Computed values

## La3Pd3Ge (lanthanum palladium germanide) (No. 44), (010)-oriented surface, 4.3 Å thick
r2SCAN+SOC results
remark: doubtful: it includes the strain energy of another functional's geometry
surface energy: 1.04 J/m²

## NiAlS2 (nickel aluminum sulfide) (No. 122), (110)-oriented surface, 7.3 Å thick
HSEsol results
remark: doubtful: this k-mesh is coarse for a metal
electron affinity: 4.07 eV

## AgCuF3 (silver copper fluoride) (No. 62), (001)-oriented surface, 8.3 Å thick
r2SCAN meta-GGA results
largest spin moment on one atom: 0.780 μB

## HfRhNiSn (F-43m), (110) surface, 6.7 Å film
r2SCAN+rVV10 results
density of states within about 0.2 eV of the Fermi level: 0.617 states/eV per atom